CuFeO5P in No. 62 by HSE -> computed E_g (direct) 3.67 eV